Calculated properties

| Formula | Space group | System | Theory | Remark | Result |
|---|---|---|---|---|---|
| LaScGeO₅ | C2/c | - | HISS+SOC | - | computed largest energy gap near the Fermi level 6.795 eV; computed E_gap (HOMO-LUMO) 6.795 eV |
| Pt₇Ni₄ | P-1 | - | BEEF-vdW | - | density of states N(E) averaged over approximately EF ± 0.4 eV 1.405 states/eV per atom; degree of spin polarisation around EF -38.94 %; largest atomic spin magnetic moment 0.775 μ_B |
| InAlAsSb(110) slab | Pmn2₁ | film 7.5 angstroms in thickness | HSE06 | - | mean distance to the closest neighbouring atom 2.527 Å; geometric slab thickness excluding atomic radii 5.737 Å; minimum distance between any two atoms 2.423 Å |
| RbMgH₂F | P4/mmm | Mgᵢ⁰, 40-atom simulation cell | DD-r2SCANH | doubtful | computed largest energy gap near the Fermi level 2.970 eV |
| CuAu₅Sn₄(110) slab | I4 | film 11.8 angstroms in thickness | r²SCAN | - | mean distance to the closest neighbouring atom 2.701 Å; geometric slab thickness excluding atomic radii 10.31 Å; minimum distance between any two atoms 2.584 Å |
| MnPt₅ | C2/m | Pt_Mn⁰, 36-atom simulation cell | GGA-PBEsol | - | average outward breathing displacement of the defect's nearest neighbours 0.029 Å; maximum change in position of a host atom 0.047 Å |
| WPd₃(100) slab | Pmmn | film 4.5 angstroms in thickness | MS-PBEl | doubtful: it includes the strain energy of another functional's geometry | surface energy σ 1.85 J/m^2 |
| PtTa₂S₆ | C2/m | nanosheet, 1 layer thick | rVV10 | - | density of states N(E) averaged over approximately EF ± 0.2 eV 0.136 states/eV per atom |
| HfSnS₂Se₂ | C2/m | In_Sn (next to 4 S and 2 Se), 1 out of 4 | r2SCAN+rVV10 | doubtful: the moment doesn't fit the electron count, so bands are partly filled on this k-mesh | total spin moment per cell 0.779 μ_B; largest atomic spin magnetic moment 0.154 μ_B |
| SnGe₄S₄Se | Cm | V_S⁰ (site 4 of 4), relative to the pure elements, supercell of 30 atoms | r2SCAN+rVV10 | - | formation enthalpy 1.99 eV |
| LuCuZnAs2 | P3m1 | - | r²SCAN | - | computed Eg (direct) 0.882 eV |
| rhombohedral LaCuO₃ | - | Ge_Cu, 1 out of 8 | HSE06 | - | density of states N(E) averaged over approximately EF ± 0.4 eV 0.206 states/eV per atom |
| Rh₅Co(10-10) slab | P-3m1 | film 4.6 angstroms in thickness | GGA-PBEsol | - | density of states N(E) averaged over approximately EF ± 0.2 eV 1.769 states/eV per atom; degree of spin polarisation around EF -9.47 %; largest atomic spin magnetic moment 1.881 μ_B |
| Na₂ReI₆ | P-31m | - | r2SCAN+rVV10 | not the ground state | largest atomic spin magnetic moment 2.333 μ_B |
| Pd₅Au₂Zn₂(010) slab | C2/m | film 4.0 angstroms in thickness | HSE06 | - | computed E_gap 0.00 eV |
| ordered BaIn₂.₅Al₁.₅ | C222 | - | SG4 | - | density of states N(E) averaged over approximately EF ± 0.4 eV 0.309 states/eV per atom |